Computed values

| formula | symmetry | case | method | remark | result |
|---|---|---|---|---|---|
| amorphous phase of CaMgSi2O6 | - | reaction Mg-O + NH3 → Mg-NH2 + H-O of one molecule with one Mg-O bond, at a 1.97 Å bond chosen for low product energy, attacked Mg: 4 O, leaving O: 1 Si + 2 Mg at 112° and 125° to the bond | transition-state theory on r²SCAN+rVV10 | not checked against measurements; a learned potential made the glass; other bonds change too; may be several orders of magnitude too high; the search is unsure in glasses with a metal; includes the molecule's move from another atom, where it may react more easily; the attacked bond doesn't fully break; no tunnelling or back reaction | common logarithm of the rate constant in s⁻¹ at T = 25 °C, given a molecule neighboring the bond -11.0 |
| polar orthorhombic (Pca21) ZrO2 with La on 6.25% of the cation sites and Ta on 6.25% of the cation sites | - | (001) film at 0% biaxial strain, one quasi-random Zr28La2Ta2O64 cell, uniform polarization reversal with oxygen crossing the cation planes, through Pbcm | r²SCAN+rVV10 | this method missed its lab check; real films switch at far lower fields | Ec,int from the path's maximum slope, forward direction 13.6 MV/cm; intrinsic coercive field from the maximum slope of the switching path, backward 13.4 MV/cm |
| a free-standing (010) film of 6 cation layers cut from non-polar orthorhombic (Pbcn) HfO2 | - | indexed on a 4.9 × 5.7 × 5.2 Å cell, with 2 H2O taken up on each face per 25 Å² cell | r²SCAN+rVV10 | the same calculation in HSE06 missed its lab check; it may have no barrier to the lower form; sensitive to the arrangement of H; only metastable; the k-mesh can miss a band edge | E_vac − E_VBM(bulk) on the side with the higher vacuum level 6.76 eV; ionisation energy I from bulk Ev at the face with lower E_vac 6.73 eV |
| galena (lead sulphide) | - | I at the S position | r²SCAN+rVV10 | - | Bader charge on I for defect charge state q = +1 -0.51 e |
| SiO2/GaN(1-100) interface with a nearby oxygen vacancy | - | at a depth of 2.3 Å in amorphous SiO2 from interface 1, 2-fold coordinated by Si | r2SCAN meta-GGA | one site in one model; shallow levels aren't counted | energetically favoured charge state with EF at the top of the GaN valence band 2 e; stable charge state at the CBM of GaN 0.00 e |
| clean 2×1-reconstructed Si(001) surface | - | band of the rock of GeH2 bonded to two Ge (mixed with the wag of H bonded to Ge and Si; one mode per cell) at the reacting site after the step Ge2H6(g) → Ge2H5* + H* (at the two atoms of one dimer (bare Ge and bare Ge)), cell area 2.4 nm² | DFT (PBEsol) | not checked against measurements; the product may have lower forms | absolute IR intensity A per cell (E-field perpendicular to the surface) 0.4 km/mol |
| amorphous In-Zn oxide (In:Zn = 2:1) | - | Zn atom (bonded to 4 O; 3.84 Å from the defect) at an O vacancy with one H 2.8 Å away (charge -1; as H on metal; the missing O was bonded to 3 In; the metals nearest to the vacant site are In at 1.4 Å, Zn at 2.0 Å, Zn at 2.4 Å, In at 2.5 Å and Zn at 3.2 Å) | r2SCAN meta-GGA | not checked against measurements; a learned potential made the glass; the structure isn't a minimum in HSE06; it may ionize in a larger cell; metals trap two of the electrons, and in HSE06 such forms are almost never as stable as charge +1; without the cell's charged background, about 0.2 eV higher per unit of positive charge; with the core hole its sign may differ | initial-state Zn 1s core-level shift (CLS) from the mean Zn binding energy in the defect-free film 0.27 eV; initial-state ΔBE(Zn 1s) vs. the same atom without the defect -0.03 eV |
| orthorhombic disilicon dinitride oxide | #36 | interstitial vanadium, at the lowest point of the migration energy curve | r2SCAN meta-GGA | a rival form or path lies close; the supercell may bias an open shell's anisotropy; not checked against measurements | P_min (q = +2, EF at VBM), lowest principal value of the elastic dipole tensor Pij (P > 0 for expansion) -12.6 eV; intermediate principal value of the force dipole tensor (elastic dipole, positive for dilation of the crystal) in the +2 charge state, EF at the valence band top -8.2 eV; most positive principal value of the elastic dipole tensor for charge state +2, Fermi level pinned at the VBM (positive for an expansive defect) -4.9 eV |
| HO2⁻ oxidation of the silicon–hydrogen bond of SiH2(OH)-H in aqueous medium | - | explicit solvation by 3 extra waters, 1 molar etchant, oxidation in more than one elementary step | DLPNO-CCSD(T)/CBS//B3LYP-D4 plus ωB97M-V/SMD solvation | this method missed its lab check; the change with temperature is unreliable | decadic logarithm of the Eyring–Polanyi rate per bond in s⁻¹ at 80 °C with etchant at 1 mol dm⁻³ 5.2 |
| Si2Cl6 on NiSi(111) with mixed Ni/Si termination and an iPr-amd precoverage of 1.3 per nm² | - | 1.54 nm² cell, iPr-amd: N,N'-diisopropylacetamidinate | r²SCAN+rVV10//rev-vdW-DF2 | the same calculation in rev-vdW-DF2 missed its lab check on clean surfaces; the clean surface's cell may differ in width | adsorption energy difference from the bare surface (positive if weaker) -0.06 eV |
| layered hexagonal AlN alloyed with Zn and Ti (8.33% and 8.33% of the cation sublattice, respectively), flat layers imposed | - | in-plane lattice fixed to that of wurtzite (0001) at +1% biaxial strain, one Al40Zn4Ti4N48 special quasirandom structure | HSE06 on r²SCAN+rVV10 geometries | not checked against measurements | total energy relative to the wurtzite-structure film 285.5 meV per formula unit |
| Al(N(CH3)2)2(Me-amd) adsorbed on Al-terminated Ni2Al3(10-11) | - | Me-amd: N,N'-dimethylacetamidinate | r²SCAN+rVV10//rev-vdW-DF2 | the same calculation in rev-vdW-DF2 missed its lab check on binding energies | harmonic-oscillator adsorption free energy at 10 Pa, 200 °C -1.55 eV; harmonic-oscillator adsorption free energy at 10 Pa, 300 °C -1.16 eV; harmonic-oscillator adsorption free energy at 10 Pa, 400 °C -0.78 eV |
| 4H-carborundum | - | Mg at the Si position complexed with a Si-on-C antisite defect, on the quasi-cubic site of C and the quasi-cubic site of Si, net spin 1 μB at charge -1 and 0 μB at charge -2 | HISS | the pair isn't bound at some charges; such values missed their lab check | emission linewidth at 0 K for electron capture by the -1 charge state 0.39 eV; emission FWHM at 0 K for hole capture in charge state -2 0.39 eV |
| aqueous HO2⁻ etch step that breaks the Sn-O bond of the SnO2 model cluster Sn(OH)3-OSn(OH)3 but not the etchant's O-O bond | - | 3 added explicit waters, c(etchant) = 1 mol/L, via initial addition of the new group to the metal | LC-ωPBE-D3(BJ)/SMD//B3LYP-D4 | this method missed its lab check; in ωB97M-V/SMD it lies below a neighboring minimum, so is no barrier from that side; includes the metal's uptake of water; the metal may hold too few waters; forms with a further bridge, which can be much lower, were left out | Gibbs free energy of the second transition state (H transfer) relative to the separated reactants at 25 °C -145.4 kJ mol⁻¹ |
| TiAl | P4/mmm | Ar trapped at a vacancy of Al, Ar next to 4 Ti and 4 Al | r2SCAN meta-GGA | run without spin, though r2SCAN would give the crystal moments | minimum Ar-Ti distance 2.54 Å; minimum Ar-Al distance 3.01 Å; Ar–vacancy distance (vacancy on the nearest ideal Al site) 0.68 Å |
| (010)-oriented α-MoO3 with 10.8 HF/nm² adsorbed on a previously adsorbate-free surface | - | 1.29 nm² surface cell | r²SCAN+rVV10 | a rebuilt layer, which a real surface needn't reach; the slab may be too thin | mean Bader charge of surface Mo bonded to 1 added F, after modification 2.89 e |